| compound | space group | case | theory | remark | result |
|---|---|---|---|---|---|
| tetragonal CaZn4Si3 | P4/mmm | As_Si defect (5-fold site), with 16.7% arsenic | hybrid DFT (HSE06) | - | density of electronic states g(E) within roughly 0.4 eV on either side of the Fermi level 0.159 states/eV per atom |
| Sc2TiB6 | P-31m | Lu substituting for Sc, 1 in 12 | DFT-PBEsol | - | substitution energy 0.65 eV |
| hexagonal Mg2PtAl | P6_3/mmc | - | EAM (force field) | - | C44 21.08 GPa; ν_VRH 0.380; polycrystalline longitudinal sound velocity 3.524 km/s; transverse acoustic velocity v_T in polycrystalline form 1.548 km/s; Debye temperature (elastic) 191.5 K |
| monoclinic AgAsO3 | C2/m | (110) surface plane, 8.2 Å thin film | TASK | - | ionisation energy 5.63 eV |
| tetragonal SnTe3 | P4/nmm | (100) surface plane, 11.0 Å thin film | hybrid DFT (HSE06) | - | calculated electronic band gap 0.00 eV |
| Au5CuBi4 | - | (110) surface slab, thickness of about 12 Å, with substitution of the outermost Bi by P | DFT (r2SCAN) | - | density of electronic states g(E) within roughly 0.2 eV on either side of the Fermi level 0.382 states/eV per atom |
| orthorhombic HfPtSi2 | Pmn2_1 | (010) surface plane, 5.7 Å thin film | DFT (r2SCAN) | - | surface energy per unit area 1.48 J m⁻² |
| tetragonal Rb2PdH4 | I4/mmm | - | TASK | doubtful | electron effective mass 1.10 mₑ |
| monoclinic RaN2 | C2/c | (010) surface plane, 8.9 Å thin film | DFT (r2SCAN) | - | density of electronic states g(E) within roughly 0.2 eV on either side of the Fermi level 0.588 states/eV per atom |
| tetragonal Ni8Sb | I4/mmm | (100) surface plane, 11.3 Å thin film | HSE12s | doubtful: it includes the strain energy of another functional's geometry | surface energy per unit area 0.11 J m⁻² |
| triclinic MgP4 | P-1 | Te_P defect (4-fold site), 1 out of 24 | hybrid DFT (HSE06) | - | substitution energy 1.38 eV |
| triclinic In5Al2Sb7 | P1 | neutral Sb_In defect (site 2 of 3), 42-atom supercell, referenced to the pure elements | PBEsol+D3(BJ) | doubtful: it includes the strain energy of another functional's geometry | defect formation enthalpy ΔH_f 1.28 eV |
| Zr2PdNi2 | - | (100) film, about 10 Å thick (on the ordered crystal's own axes), with Cu for the outermost Ni | hybrid DFT (HSE06) | - | calculated electronic band gap 0.00 eV |
| monoclinic SrMgCu2Ga2 | C2/m | In_Mg defect, 1 out of 4 | DFT-PBEsol | - | substitution energy 0.49 eV |
| tetragonal TaNbCrFe | P4mm | (110) surface plane, 8.6 Å thin film | HISS | - | work function φ 4.59 eV |
| monoclinic VSnPt2Se8 | C2/m | two-dimensional (2D) nanosheet, 2 ML | r2SCAN+rVV10 | - | maximum atom-resolved spin moment 1.345 Bohr magnetons |